Simulation summary

Crystal; Case; Theory; Remark; Relative energy of the final state (zero = neutral passivated site alone + H2S gas) [eV]
O_3≡Si• defect near the interface of SiO2 on the polar faces of 4H-SiC; 4.6 Å into the amorphous SiO2 from interface 1, the Si face, (0001), of 4H-SiC against SiO2, total charge 0, reaction: Si-H + H2S → Si-SH + H2; HISS; "one path at one site in one model; an end point may not be fully relaxed; the path dips below its end; the products have a lower arrangement; not checked against measurements"; 0.24